{"compound": "ordered Mg0.25Zn0.75Se", "space_group": "P-43m, #215", "system": "N(Se), an ordered alloy", "method": "DFT (r2SCAN)", "nearest-neighbour distance dNN of N (neighbour: Zn), charge 0 [Å]": 1.91, "nitrogen displacement from the lattice site in the 0 charge state [Å]": 0.12}